Calculated properties

monoclinic PtCoNi₂Ge₂Si₂ (Pm, no. 6) | LDA | N(E) within ~0.2 eV of EF 0.297 states/eV per atom
NbWMoSi6 (Fmm2) | PBE+SOC | N(E) within ~0.2 eV of EF 0.291 states/eV per atom
Si3CGe2 (P3m1), +2% biaxial strain in the (0001) plane | PBEsol (remark: doubtful) | N(E) within ~0.2 eV of EF 0.118 states/eV per atom
hexagonal HfFeB (P-62m, no. 189) | optB88-vdW | N(E) within ~0.2 eV of EF 0.470 states/eV per atom
hexagonal thallium monoselenide (P6₃/mmc, no. 194), +1% (0001) biaxial strain | rSCAN | N(E) within ~0.2 eV of EF 0.515 states/eV per atom | mean carrier speed at the Fermi energy 5.696 10⁵ m/s | average in-plane stress (tensile positive) 0.344 GPa
cubic TiFeSb (F-43m, no. 216) | PBEsol | N(E) within ~0.2 eV of EF 1.165 states/eV per atom | mean carrier speed at the Fermi energy 1.872 10⁵ m/s | spin polarization P close to the Fermi level -64.37 % | highest spin magnetic moment among all atomic sites 0.970 Bohr magnetons | ħω_p (directional average) 2.802 eV | orientation-averaged ρλ product 13.13 10⁻¹⁶ Ω m²
cubic ordered Ta₀.₅Nb₀.₅W (F-43m, no. 216), under an applied pressure of 3 GPa | PBEsol | N(E) within ~0.2 eV of EF 0.643 states/eV per atom | mean carrier speed at the Fermi energy 7.303 10⁵ m/s
hexagonal zirconium trichloride (P6₃/mcm, no. 193), uniaxial strain ε = +1.5% along [1-100] | r2SCAN (remark: doubtful) | N(E) within ~0.2 eV of EF 0.278 states/eV per atom
rhombohedral NbMo (R-3m, no. 166) | PBE | N(E) within ~0.2 eV of EF 0.918 states/eV per atom | mean carrier speed at the Fermi energy 5.798 10⁵ m/s | energy per atom referenced to the P2/m structure 323.4 meV/atom
cubic RuMnCoSi (F-43m, no. 216) | PBE | N(E) within ~0.2 eV of EF 0.491 states/eV per atom | mean carrier speed at the Fermi energy 1.757 10⁵ m/s | spin polarization P close to the Fermi level 97.05 % | highest spin magnetic moment among all atomic sites 3.120 Bohr magnetons
hexagonal Sc₂GaP₃ (P-6m2, no. 187) | MS2 | N(E) within ~0.2 eV of EF 0.204 states/eV per atom
hexagonal ordered Si₀.₅Ge₀.₂₅Sn₀.₂₅ (P-6m2, no. 187) | PBE | N(E) within ~0.2 eV of EF 0.132 states/eV per atom
orthorhombic PbSnPF (Amm2, no. 38) | LDA | N(E) within ~0.2 eV of EF 0.256 states/eV per atom | mean carrier speed at the Fermi energy 4.931 10⁵ m/s
rhombohedral FeAg (R-3m, no. 166) | r2SCAN | N(E) within ~0.2 eV of EF 0.789 states/eV per atom | mean carrier speed at the Fermi energy 4.189 10⁵ m/s | spin polarization P close to the Fermi level -66.97 % | highest spin magnetic moment among all atomic sites 3.108 Bohr magnetons
SeMoO6 (P4/mmm), at 2.5 GPa | PBEsol | N(E) within ~0.2 eV of EF 0.439 states/eV per atom
hexagonal GaPb₃ (P6₃/mmc, no. 194), +2% (0001) biaxial strain | SCAN | N(E) within ~0.2 eV of EF 0.556 states/eV per atom | average in-plane stress (tensile positive) 1.456 GPa
cubic tin arsenide (Fm-3m, no. 225), using the SnP cell parameters | PBEsol+SOC | N(E) within ~0.2 eV of EF 0.296 states/eV per atom | mean carrier speed at the Fermi energy 15.56 10⁵ m/s
orthorhombic Zr₃CN₂ (Immm, no. 71), under +2.4% shear between [001] and [010] | r2SCAN | N(E) within ~0.2 eV of EF 0.275 states/eV per atom | strain energy per atom 3.518 meV/atom | shear component of the stress tensor 3.787 GPa
monoclinic Ni₃Ag₃Bi₂ (Pm, no. 6) | revPBE | N(E) within ~0.2 eV of EF 0.553 states/eV per atom
orthorhombic PtNi₃ (Pmmm, no. 47) | MS2 | N(E) within ~0.2 eV of EF 0.689 states/eV per atom | mean carrier speed at the Fermi energy 4.195 10⁵ m/s | spin polarization P close to the Fermi level -44.88 % | highest spin magnetic moment among all atomic sites 0.877 Bohr magnetons
cubic MgPt (P2₁3, no. 198) | PBEsol | N(E) within ~0.2 eV of EF 0.405 states/eV per atom
orthorhombic Co₂CuAl (Pmmm, no. 47), using the Ta₂CuAl cell parameters | revTPSS | N(E) within ~0.2 eV of EF 0.982 states/eV per atom | spin polarization P close to the Fermi level -56.90 % | highest spin magnetic moment among all atomic sites 1.584 Bohr magnetons
PbHfH6 (C2/m) | r2SCAN | N(E) within ~0.2 eV of EF 0.069 states/eV per atom
B20 MnSi (P213), -2.4% uniaxial strain along [110] | PBEsol | N(E) within ~0.2 eV of EF 0.702 states/eV per atom | spin polarization P close to the Fermi level -33.37 % | highest spin magnetic moment among all atomic sites 0.954 Bohr magnetons | strain energy per atom 8.013 meV/atom | uniaxial stress σ (positive in tension) -9.468 GPa [experiment: unstrained MnSi (cubic B20, P213): ordered moment 0.4 μB (for Mn, helimagnetic ordered state)]